DFT results

Crystal, Space group, Method, Result
ordered AlP0.625As0.375, Amm2, PET-OMat-S (machine-learned potential), GH 43.61 GPa; Hill-averaged Young's modulus 109.9 GPa; ν (Hill average) 0.260; estimated Vickers hardness (empirical correlation) 6.585 GPa; longitudinal sound velocity vl (polycrystalline) 6.887 km/s; vt (polycrystal) 3.925 km/s
MgErNi4, F-43m, PET-OMat-S (machine-learned potential), GH 62.67 GPa; Hill-averaged Young's modulus 161.8 GPa; single-crystal elastic constant C11 194.1 GPa; single-crystal elastic constant C12 96.34 GPa; single-crystal elastic constant C44 73.99 GPa; ν (Hill average) 0.291